Crystal & Space group & Case & Functional & Remark & Result \\
\hline
diamond cubic Si & Fd-3m & interstitial osmium, charge +1, spin 1/2, about D2d symmetry, nucleus: Si with 4 Si at 2.36 to 2.38 Å and 1 Os at 2.75 Å, 2.75 Å from the atom with the most spin, mean of 2 alike & r2SCAN on HSE06 geometries & sensitive to the k-mesh & Voronoi atomic spin population ρ 0.016 electrons \\
anatase TiO2 & I41/amd & Y on Ti's site, charge +1, spin 1, about D2d symmetry, nucleus: Y with 6 O at 2.14 to 2.33 Å, part of the defect, 2.33 Å from the atom with the most spin & r2SCAN on HSE06 geometries & a lower, rearranged state exists & Voronoi atomic spin population ρ -0.004 electrons \\
monoclinic HfO$_2$ & P2$_1$/c & nitrogen atom occupying an oxygen lattice site, charge 0, spin 1/2, on the O site with 3 Hf at a mean 2.08 Å, about C1 symmetry, nucleus: Hf with 6 O at 2.03 to 2.25 Å and 1 N at 2.18 Å, 2.18 Å from the atom with the most spin & HSE06 hybrid DFT & this charge is never the stable one & Voronoi atomic spin population ρ -0.005 electrons; l = 0 projected spin population in the atom's PAW sphere -0.001 electrons; spin-up minus spin-down p occupation in the atom's PAW sphere -0.001 electrons; d-projected spin magnetization within the atom's PAW sphere -0.008 electrons \\
4H-SiC & - & complex formed by antisite silicon on the carbon sublattice and a carbon-site vacancy, 4H polytype, charge +1, spin 1/2, on the quasi-cubic site of C and the quasi-cubic site of C, about C1 symmetry, nucleus: Si with 3 C at 1.84 to 1.88 Å, with the most spin & DD-PBE0 on HSE06 geometries & - & Voronoi atomic spin population ρ 0.211 electrons \\